SCAN predicts that trigonal Al5InP2As4 in P3m1, No. 156 (+2% strain applied along the [1-100] axis) has a directional harmonic mean hole mass ⟨1/m_h*⟩⁻¹ of 0.296 m0, an elastic strain energy of 3.165 meV/atom and a uniaxial stress (tension positive) of 2.297 GPa.
hybrid DFT (HSE06) gives Be2Si2P3Sb in C2 an electron band mass of 0.28 m0.
vdW-DF-cx predicts that TiMnTe4 in P-3m1 (+1.5% biaxial strain in the (0001) plane) has a magnetic moment of 0.48 μB/atom.
DFT-PBEsol gives orthorhombic Co5Ni in Cmmm, No. 65 a cell volume per atom of 10.4 Å3/atom.